Task: estimate the r2SCAN result for the fcc Cu(111) / L12 Ni3Si(111) junction (bottom-to-top order, commensurate at 4:1 surface unit cells, ≤1.6% strain, close-packed directions aligned) (remark: an idealized interface).
Answer: net Bader charge per unit area of the lower Cu 0.1 e/nm² and Bader-partitioned net charge per unit area of the upper Ni$_3$Si -0.1 e/nm²